First-principles data

Ta3Ni2 in I4/mmm / PBEsol / incompressibility: 221 GPa